Relaxed structures from a DFT study of NiCp(NO) adsorbed on Ni/Si-terminated NiSi(111) precovered with 7.8 Ni per nm²

They can include metastable forms and reference structures, such as a clean host or a free molecule. Learned potentials proposed many of the starting structures, and made any amorphous part.

A slab (C5H5NNi52OSi48), relaxed in rev-vdW-DF2 with the first 51 atoms held:
112
Lattice="12.2077 0 0 -3.6401 9.4845 0 0 0 25" pbc="T T F"
Si 10.925 0.632 6
Si 5.643 3.794 6
Si 0.36 6.955 6
Ni 10.224 2.833 6.214
Ni 4.942 5.995 6.214
Ni -0.341 9.156 6.214
Si 5.426 0.475 6.349
Si 0.144 3.637 6.349
Si 7.069 6.798 6.349
Si 1.746 1.488 6.425
Si 8.671 4.65 6.425
Si 3.389 7.811 6.425
Ni 3.874 2.291 6.56
Ni -1.409 5.453 6.56
Ni 5.516 8.614 6.56
Si 8.455 1.331 6.774
Si 3.172 4.492 6.774
Si -2.11 7.654 6.774
Ni 6.365 2.25 7.511
Ni 1.083 5.412 7.511
Ni 8.008 8.573 7.511
Ni -0.119 1.743 7.78
Ni 6.806 4.905 7.78
Ni 1.523 8.066 7.78
Si 9.998 2.662 8.517
Si 4.716 5.824 8.517
Si -0.567 8.985 8.517
Ni 2.372 1.702 8.731
Ni 9.297 4.863 8.731
Ni 4.015 8.025 8.731
Si 6.102 0.357 8.942
Si 4.499 2.505 8.866
Si 0.82 3.518 8.942
Si -0.783 5.667 8.866
Si 7.745 6.68 8.942
Si 6.142 8.828 8.866
Ni 8.229 1.16 9.077
Ni 2.947 4.321 9.077
Ni -2.336 7.483 9.077
Si 0.603 0.2 9.291
Si 7.528 3.361 9.291
Si 2.246 6.522 9.291
Ni 10.721 1.119 10.028
Ni 5.438 4.28 10.028
Ni 0.156 7.441 10.028
Ni 4.236 0.612 10.296
Ni -1.046 3.773 10.296
Ni 5.879 6.934 10.296
Si 2.147 1.531 11.033
Si 9.072 4.692 11.033
Si 3.789 7.854 11.033
Ni 6.731 0.579 11.225
Ni 8.366 6.894 11.227
Ni 1.445 3.74 11.277
Si 8.868 1.36 11.447
Si 5.21 2.393 11.412
Si 3.586 4.554 11.434
Si -0.062 5.555 11.398
Si -1.7 7.662 11.447
Si 6.843 8.706 11.436
Ni 0.408 0.023 11.613
Ni 7.338 3.196 11.62
Ni 2.06 6.371 11.639
Si -0.354 2.225 11.796
Si 6.575 5.391 11.793
Si 1.285 8.558 11.779
Ni 9.771 3.135 12.577
Ni 4.494 6.309 12.597
Ni -0.831 9.456 12.569
Ni 3.345 2.597 12.738
Ni -1.898 5.703 12.703
Ni 4.973 8.876 12.77
Si 6.466 0.218 13.492
Si 8.098 6.624 13.501
Si 1.197 3.348 13.578
Ni 0.566 5.566 13.633
Ni 5.835 2.455 13.654
Ni 7.431 8.831 13.686
Si 0.969 0.155 14.04
Si 9.574 1.035 14.042
Ni -0.521 1.873 13.996
Si 4.378 4.212 14
Ni 6.447 5.092 14.009
Ni 1.07 8.147 13.953
Si 7.886 3.348 14.099
Si 2.6 6.477 14.121
Si 4.11 1.016 14.157
Si -0.962 7.066 14.307
Si -1.086 4.155 14.393
Si 5.824 7.399 14.445
Ni 9.097 5.145 14.819
Ni 2.186 1.918 15.014
Ni 3.737 8.327 15.023
Ni 2.466 4.414 15.078
Ni 9.271 7.641 15.083
Ni 7.598 1.298 15.186
Ni 9.644 2.794 15.346
Ni 4.394 5.974 15.341
Ni -0.827 9.031 15.343
Ni 5.399 0.303 15.85
N 3.519 9.468 16.508
C 2.157 1.173 17.034
C 3.153 2.201 16.985
H 1.084 1.333 17.157
H 2.964 3.265 17.165
C 4.444 1.588 17.305
C -0.826 9.396 17.344
C 4.218 0.202 17.575
H 5.306 2.168 17.633
O 3.914 9.469 17.66
H -1.341 8.551 17.803
H 1.239 9.032 18.145

A slab (C5H5NNi52OSi48), relaxed in rev-vdW-DF2 with the first 51 atoms held:
112
Lattice="12.2077 0 0 -3.6401 9.4845 0 0 0 25" pbc="T T F"
Si 10.925 0.632 6
Si 5.643 3.794 6
Si 0.36 6.955 6
Ni 10.224 2.833 6.214
Ni 4.942 5.995 6.214
Ni -0.341 9.156 6.214
Si 5.426 0.475 6.349
Si 0.144 3.637 6.349
Si 7.069 6.798 6.349
Si 1.746 1.488 6.425
Si 8.671 4.65 6.425
Si 3.389 7.811 6.425
Ni 3.874 2.291 6.56
Ni -1.409 5.453 6.56
Ni 5.516 8.614 6.56
Si 8.455 1.331 6.774
Si 3.172 4.492 6.774
Si -2.11 7.654 6.774
Ni 6.365 2.25 7.511
Ni 1.083 5.412 7.511
Ni 8.008 8.573 7.511
Ni -0.119 1.743 7.78
Ni 6.806 4.905 7.78
Ni 1.523 8.066 7.78
Si 9.998 2.662 8.517
Si 4.716 5.824 8.517
Si -0.567 8.985 8.517
Ni 2.372 1.702 8.731
Ni 9.297 4.863 8.731
Ni 4.015 8.025 8.731
Si 6.102 0.357 8.942
Si 4.499 2.505 8.866
Si 0.82 3.518 8.942
Si -0.783 5.667 8.866
Si 7.745 6.68 8.942
Si 6.142 8.828 8.866
Ni 8.229 1.16 9.077
Ni 2.947 4.321 9.077
Ni -2.336 7.483 9.077
Si 0.603 0.2 9.291
Si 7.528 3.361 9.291
Si 2.246 6.522 9.291
Ni 10.721 1.119 10.028
Ni 5.438 4.28 10.028
Ni 0.156 7.441 10.028
Ni 4.236 0.612 10.296
Ni -1.046 3.773 10.296
Ni 5.879 6.934 10.296
Si 2.147 1.531 11.033
Si 9.072 4.692 11.033
Si 3.789 7.854 11.033
Ni 6.723 0.571 11.228
Ni 1.45 3.74 11.221
Ni 8.37 6.9 11.28
Si 8.865 1.339 11.446
Si 5.202 2.384 11.437
Si 3.587 4.521 11.448
Si -0.073 5.554 11.412
Si -1.697 7.714 11.435
Si 6.864 8.716 11.397
Ni 0.417 0.049 11.639
Ni 7.334 3.186 11.615
Ni 2.056 6.357 11.619
Si -0.353 2.236 11.775
Si 6.57 5.386 11.799
Si 1.294 8.553 11.793
Ni 9.737 3.132 12.567
Ni 4.485 6.296 12.578
Ni -0.788 9.469 12.595
Ni -1.938 5.756 12.741
Ni 5.027 8.861 12.701
Ni 3.332 2.552 12.768
Si 6.458 0.303 13.504
Si 1.185 3.384 13.49
Si 8.122 6.503 13.583
Ni 7.491 8.725 13.63
Ni 5.792 2.51 13.69
Ni 0.551 5.62 13.655
Ni -0.568 1.823 13.945
Si 7.898 3.327 14.045
Ni 6.396 5.034 13.998
Si -0.908 7.373 14.004
Ni 1.163 8.254 14.009
Si 0.96 0.158 14.115
Si 4.285 4.19 14.052
Si 2.602 6.509 14.1
Si -1.165 4.176 14.157
Si 9.605 0.747 14.289
Si 4.183 1.075 14.442
Si 5.838 7.316 14.393
Ni 3.813 8.307 14.819
Ni 2.097 2.005 15.019
Ni 9.125 5.085 15.025
Ni 7.637 1.323 15.082
Ni -2.824 7.588 15.075
Ni 2.304 4.46 15.192
Ni 9.744 2.708 15.332
Ni 4.358 5.955 15.346
Ni -0.889 9.138 15.341
Ni 0.106 3.438 15.86
N 1.869 3.139 16.509
C 9.096 4.446 17.055
C -2.042 5.385 17.061
H 8.036 4.686 17.172
H -2.145 6.467 17.182
C 9.65 3.12 17.314
C -0.807 4.672 17.362
C -1.137 3.293 17.56
O 2.249 3.133 17.667
H 0.09 5.172 17.728
H 9.068 2.312 17.761
H -0.529 2.562 18.094

A slab (C5H5NNi52OSi48), relaxed in rev-vdW-DF2 with the first 51 atoms held:
112
Lattice="12.2077 0 0 -3.6401 9.4845 0 0 0 25" pbc="T T F"
Si 10.925 0.632 6
Si 5.643 3.794 6
Si 0.36 6.955 6
Ni 10.224 2.833 6.214
Ni 4.942 5.995 6.214
Ni -0.341 9.156 6.214
Si 5.426 0.475 6.349
Si 0.144 3.637 6.349
Si 7.069 6.798 6.349
Si 1.746 1.488 6.425
Si 8.671 4.65 6.425
Si 3.389 7.811 6.425
Ni 3.874 2.291 6.56
Ni -1.409 5.453 6.56
Ni 5.516 8.614 6.56
Si 8.455 1.331 6.774
Si 3.172 4.492 6.774
Si -2.11 7.654 6.774
Ni 6.365 2.25 7.511
Ni 1.083 5.412 7.511
Ni 8.008 8.573 7.511
Ni -0.119 1.743 7.78
Ni 6.806 4.905 7.78
Ni 1.523 8.066 7.78
Si 9.998 2.662 8.517
Si 4.716 5.824 8.517
Si -0.567 8.985 8.517
Ni 2.372 1.702 8.731
Ni 9.297 4.863 8.731
Ni 4.015 8.025 8.731
Si 6.102 0.357 8.942
Si 4.499 2.505 8.866
Si 0.82 3.518 8.942
Si -0.783 5.667 8.866
Si 7.745 6.68 8.942
Si 6.142 8.828 8.866
Ni 8.229 1.16 9.077
Ni 2.947 4.321 9.077
Ni -2.336 7.483 9.077
Si 0.603 0.2 9.291
Si 7.528 3.361 9.291
Si 2.246 6.522 9.291
Ni 10.721 1.119 10.028
Ni 5.438 4.28 10.028
Ni 0.156 7.441 10.028
Ni 4.236 0.612 10.296
Ni -1.046 3.773 10.296
Ni 5.879 6.934 10.296
Si 2.147 1.531 11.033
Si 9.072 4.692 11.033
Si 3.789 7.854 11.033
Ni 6.723 0.571 11.228
Ni 1.449 3.74 11.222
Ni 8.37 6.901 11.278
Si 8.865 1.339 11.446
Si 5.201 2.384 11.437
Si 3.587 4.522 11.447
Si -0.073 5.555 11.412
Si -1.697 7.715 11.434
Si 6.863 8.716 11.398
Ni 0.417 0.049 11.639
Ni 7.333 3.186 11.615
Ni 2.055 6.358 11.619
Si -0.355 2.236 11.777
Si 6.571 5.387 11.798
Si 1.293 8.553 11.793
Ni 9.735 3.132 12.569
Ni 4.486 6.297 12.577
Ni -0.788 9.47 12.596
Ni -1.939 5.758 12.739
Ni 5.026 8.863 12.702
Ni 3.331 2.554 12.769
Si 6.456 0.304 13.504
Si 1.185 3.385 13.49
Si 8.121 6.509 13.58
Ni 7.49 8.729 13.632
Ni 5.79 2.511 13.689
Ni 0.551 5.621 13.655
Ni -0.569 1.827 13.949
Si 7.896 3.325 14.044
Si 4.287 4.195 14.048
Ni 6.399 5.037 13.998
Si -0.907 7.376 14.001
Ni 1.163 8.256 14.01
Si 0.958 0.159 14.118
Si 2.602 6.511 14.099
Si -1.168 4.179 14.157
Si 9.604 0.756 14.285
Si 4.181 1.078 14.444
Si 5.837 7.319 14.393
Ni 3.811 8.309 14.82
Ni 2.094 2.007 15.021
Ni 9.118 5.086 15.02
Ni 7.635 1.323 15.083
Ni -2.821 7.585 15.077
Ni 2.309 4.462 15.19
Ni 9.741 2.712 15.338
Ni 4.358 5.957 15.347
Ni -0.89 9.139 15.341
Ni 0.109 3.454 15.856
N 1.871 3.144 16.509
C 9.084 4.409 17.045
C 10.124 5.386 17.021
H 8.019 4.617 17.166
H -2.222 6.462 17.166
C 9.682 3.11 17.328
C -0.823 4.715 17.331
C -1.11 3.333 17.565
O 2.255 3.142 17.665
H 0.06 5.251 17.68
H 9.129 2.287 17.783
H -0.478 2.635 18.117

A slab (C5H5NNi52OSi48), relaxed in rev-vdW-DF2 with the first 51 atoms held:
112
Lattice="12.2077 0 0 -3.6401 9.4845 0 0 0 25" pbc="T T F"
Si 10.925 0.632 6
Si 5.643 3.794 6
Si 0.36 6.955 6
Ni 10.224 2.833 6.214
Ni 4.942 5.995 6.214
Ni -0.341 9.156 6.214
Si 5.426 0.475 6.349
Si 0.144 3.637 6.349
Si 7.069 6.798 6.349
Si 1.746 1.488 6.425
Si 8.671 4.65 6.425
Si 3.389 7.811 6.425
Ni 3.874 2.291 6.56
Ni -1.409 5.453 6.56
Ni 5.516 8.614 6.56
Si 8.455 1.331 6.774
Si 3.172 4.492 6.774
Si -2.11 7.654 6.774
Ni 6.365 2.25 7.511
Ni 1.083 5.412 7.511
Ni 8.008 8.573 7.511
Ni -0.119 1.743 7.78
Ni 6.806 4.905 7.78
Ni 1.523 8.066 7.78
Si 9.998 2.662 8.517
Si 4.716 5.824 8.517
Si -0.567 8.985 8.517
Ni 2.372 1.702 8.731
Ni 9.297 4.863 8.731
Ni 4.015 8.025 8.731
Si 6.102 0.357 8.942
Si 4.499 2.505 8.866
Si 0.82 3.518 8.942
Si -0.783 5.667 8.866
Si 7.745 6.68 8.942
Si 6.142 8.828 8.866
Ni 8.229 1.16 9.077
Ni 2.947 4.321 9.077
Ni -2.336 7.483 9.077
Si 0.603 0.2 9.291
Si 7.528 3.361 9.291
Si 2.246 6.522 9.291
Ni 10.721 1.119 10.028
Ni 5.438 4.28 10.028
Ni 0.156 7.441 10.028
Ni 4.236 0.612 10.296
Ni -1.046 3.773 10.296
Ni 5.879 6.934 10.296
Si 2.147 1.531 11.033
Si 9.072 4.692 11.033
Si 3.789 7.854 11.033
Ni 6.728 0.568 11.246
Ni 8.371 6.9 11.244
Ni 1.443 3.752 11.258
Si 8.865 1.373 11.447
Si 5.219 2.381 11.43
Si 3.579 4.518 11.435
Si -0.074 5.567 11.39
Si 6.843 8.71 11.408
Si -1.695 7.693 11.457
Ni 0.404 0.041 11.624
Ni 7.338 3.198 11.637
Ni 2.061 6.369 11.616
Si -0.346 2.246 11.76
Si 6.567 5.386 11.787
Si 1.277 8.55 11.795
Ni 4.481 6.276 12.579
Ni -0.818 9.473 12.573
Ni 3.35 2.54 12.74
Ni 9.748 3.135 12.662
Ni -1.896 5.749 12.722
Ni 4.996 8.861 12.733
Si 6.458 0.247 13.537
Si 8.074 6.543 13.509
Si 1.26 3.354 13.57
Ni 0.603 5.566 13.591
Ni 7.446 8.752 13.643
Ni 5.774 2.469 13.7
Ni -0.458 1.799 13.91
Si 9.639 1.002 13.974
Si 4.252 4.196 14.008
Ni 6.396 5.028 13.991
Ni 1.114 8.138 13.977
Si 0.967 0.056 14.069
Si 2.614 6.405 14.115
Si 7.844 3.286 14.178
Si 4.183 0.941 14.286
Si -1.028 4.177 14.286
Si -0.882 7.011 14.449
Si 5.815 7.335 14.406
Ni 9.112 5.046 14.77
Ni 3.756 8.224 14.846
Ni 2.146 1.846 14.965
Ni 7.745 1.231 15.076
Ni 9.289 7.524 15.075
Ni 2.309 4.373 15.323
Ni -0.875 9.031 15.293
Ni 9.779 2.759 15.408
Ni 4.392 5.923 15.362
Ni -0.108 3.022 16.136
C 3.12 3.191 16.938
H 4.201 3.312 16.867
C 2.47 1.865 16.975
N 10.563 2.481 16.978
H 3.05 1.003 17.331
C 2.213 4.16 17.448
C 1.137 2.095 17.534
C 0.986 3.484 17.823
H 2.47 5.172 17.76
H 0.516 1.294 17.932
O 10.322 2.179 18.111
H 0.224 3.922 18.469
